Calculated properties

When an isolated neutral Ca–I atom pair (lowest electronic state found) is calculated with scalar-relativistic r2SCAN, the energy spacing of the two most stable electronic configurations identified at an interatomic distance of 0.3 Å is 0.99 eV, the energy spacing of the two most stable electronic configurations identified at an interatomic distance of 0.8 Å is 0.27 eV, the energy spacing of the two most stable electronic configurations identified at an interatomic distance of 1 Å is 0.73 eV, the energy spacing of the two most stable electronic configurations identified at an interatomic distance of 1.1 Å is 0.37 eV, the energy spacing of the two most stable electronic configurations identified at an interatomic distance of 1.2 Å is 0.77 eV and the energy spacing of the two most stable electronic configurations identified at an interatomic distance of 1.3 Å is 0.04 eV.